Simulation summary

Formula	Symmetry	Method	Result
Pt3Rh3Al2	Pmmm	MACE-MPA-0 (machine-learned potential)	formation energy from the elements -0.60 eV/atom
SrGaAlS4	P4/nbm	evGW@r²SCAN	calculated E_gap 4.90 eV